Calculated properties

[HSE06] interstitial H in amorphous InGaZnO4, mean over 8 sites with 1 In + 1 Ga around the hydroxyl's O (remark: a learned potential made the glass; not checked against measurements): Ea,min (single proton hop to another O, q = +1) = 0.68 eV